Relaxed structures from a DFT study of AlCl3 adsorbed on Al-terminated RuAl(100) precovered with 1.9 dmbd per nm²

They can include metastable forms and reference structures, such as a clean host or a free molecule. Learned potentials proposed many of the starting structures, and made any amorphous part.

A slab (Al73C18Cl3H30Ru54), relaxed in rev-vdW-DF2 with the first 72 atoms held:
178
Lattice="12.6974 0 0 0 12.6974 0 0 0 30" pbc="T T F"
Al 0 0 6
Al 4.233 0 6
Al 8.465 0 6
Al 2.116 2.116 6
Al 6.349 2.116 6
Al 10.581 2.116 6
Al 0 4.233 6
Al 4.233 4.233 6
Al 8.465 4.233 6
Al 2.116 6.349 6
Al 6.349 6.349 6
Al 10.581 6.349 6
Al 0 8.465 6
Al 4.233 8.465 6
Al 8.465 8.465 6
Al 2.116 10.581 6
Al 6.349 10.581 6
Al 10.581 10.581 6
Ru 2.116 0 7.496
Ru 6.349 0 7.496
Ru 10.581 0 7.496
Ru 0 2.116 7.496
Ru 4.233 2.116 7.496
Ru 8.465 2.116 7.496
Ru 2.116 4.233 7.496
Ru 6.349 4.233 7.496
Ru 10.581 4.233 7.496
Ru 0 6.349 7.496
Ru 4.233 6.349 7.496
Ru 8.465 6.349 7.496
Ru 2.116 8.465 7.496
Ru 6.349 8.465 7.496
Ru 10.581 8.465 7.496
Ru 0 10.581 7.496
Ru 4.233 10.581 7.496
Ru 8.465 10.581 7.496
Al 0 0 8.993
Al 4.233 0 8.993
Al 8.465 0 8.993
Al 2.116 2.116 8.993
Al 6.349 2.116 8.993
Al 10.581 2.116 8.993
Al 0 4.233 8.993
Al 4.233 4.233 8.993
Al 8.465 4.233 8.993
Al 2.116 6.349 8.993
Al 6.349 6.349 8.993
Al 10.581 6.349 8.993
Al 0 8.465 8.993
Al 4.233 8.465 8.993
Al 8.465 8.465 8.993
Al 2.116 10.581 8.993
Al 6.349 10.581 8.993
Al 10.581 10.581 8.993
Ru 2.116 0 10.489
Ru 6.349 0 10.489
Ru 10.581 0 10.489
Ru 0 2.116 10.489
Ru 4.233 2.116 10.489
Ru 8.465 2.116 10.489
Ru 2.116 4.233 10.489
Ru 6.349 4.233 10.489
Ru 10.581 4.233 10.489
Ru 0 6.349 10.489
Ru 4.233 6.349 10.489
Ru 8.465 6.349 10.489
Ru 2.116 8.465 10.489
Ru 6.349 8.465 10.489
Ru 10.581 8.465 10.489
Ru 0 10.581 10.489
Ru 4.233 10.581 10.489
Ru 8.465 10.581 10.489
Al 10.577 10.572 11.944
Al 0.005 0.006 11.966
Al 4.229 0.006 11.989
Al 2.12 2.111 11.967
Al 6.341 2.123 11.97
Al 10.583 2.13 11.964
Al 0 4.231 11.963
Al 4.231 4.234 11.972
Al 8.454 4.219 11.957
Al 2.123 6.348 11.977
Al 10.603 6.334 11.972
Al 6.362 6.352 11.968
Al 0.001 8.462 11.953
Al 4.236 8.466 11.973
Al 8.448 8.479 11.97
Al 2.126 10.591 11.956
Al 6.343 10.579 11.968
Al 8.452 12.688 11.971
Ru 10.572 0.006 13.469
Ru 8.477 2.081 13.503
Ru 12.677 2.084 13.522
Ru 10.582 4.232 13.538
Ru 2.141 4.251 13.503
Ru 12.693 6.347 13.547
Ru 4.287 6.358 13.516
Ru 8.49 6.356 13.459
Ru 6.324 8.432 13.539
Ru 10.567 8.433 13.493
Ru 2.136 8.456 13.491
Ru 0.004 10.615 13.499
Ru 4.231 10.55 13.541
Ru 8.458 10.587 13.524
Ru 2.076 0.003 13.566
Ru 6.373 0.002 13.556
Ru 4.231 2.161 13.559
Ru 6.299 4.284 13.551
Al 0.019 4.212 14.739
Al 8.444 4.224 14.7
Al 0.003 8.488 14.714
Al 10.581 10.566 14.695
Al 4.228 0.003 14.755
Al 2.096 2.143 14.765
Al 6.368 2.151 14.762
Al 2.107 10.56 14.764
Al 6.351 10.551 14.768
Al 10.568 2.092 14.877
Al 2.149 6.361 14.854
Al 8.465 8.447 14.861
Al 12.6 0.002 15.028
Al 10.558 6.345 14.989
Al 6.473 6.382 15.036
Al 4.205 8.401 15.024
Al 8.521 12.688 15.006
Al 4.199 4.333 15.054
C 8.938 0.132 17.024
C 12.023 0.087 17.024
C 3.939 4.884 17.046
C 10.207 6.511 17.032
C 7.169 6.573 16.995
C 3.88 7.991 17.036
H 7.73 5.64 17.179
C 2.729 5.729 17.246
C 2.699 7.123 17.244
C 8.03 7.782 17.217
H 11.49 11.838 17.218
C 9.793 1.307 17.304
C 11.184 1.285 17.3
H 1.585 3.924 17.345
H 4.864 5.4 17.329
H 9.677 5.585 17.302
C 9.42 7.722 17.295
H 1.445 8.883 17.319
H 11.243 8.884 17.345
H 6.307 9.097 17.256
H 9.434 11.884 17.298
H 8.038 2.57 17.376
H 0.556 5.373 17.43
H 0.516 7.366 17.444
H 4.796 7.512 17.4
H 0.303 2.405 17.48
H 9.779 9.876 17.547
H 7.988 0.201 17.58
H 11.561 3.442 17.593
H 11.171 6.54 17.562
H 3.749 8.947 17.569
H 0.228 0.103 17.659
H 9.55 3.47 17.651
H 3.858 3.967 17.654
C 1.529 4.952 17.727
H 6.355 6.592 17.737
C 1.462 7.855 17.717
H 7.821 9.938 17.659
C 9.043 2.511 17.826
C 11.968 2.452 17.849
C 10.229 8.901 17.775
C 7.281 8.986 17.758
H 1.537 4.889 18.831
H 1.481 7.939 18.82
H 7.064 8.836 18.832
H 8.898 2.412 18.918
H 10.343 8.845 18.873
H 12.014 2.391 18.953
Cl 4.425 10.449 20.182
Al 3.816 10.877 22.127
Cl 4.387 12.66 23.034
Cl 2.625 9.514 23.151
